Computed values

r2SCAN run on cesium rubidium yttrium iodide CsRb2YI6 (space group R3) finished: lowest ω_opt(Γ) (< 0 if imaginary) = 24.22 cm^-1, ⟨ε∞⟩ = 2.834, polarization-averaged long-wavelength refractive index = 1.683, birefringence Δn (ne − no) = -0.002
WC run on intermetallic TiAuIn (space group F-43m) finished: lowest ω_opt(Γ) (< 0 if imaginary) = 173.3 cm^-1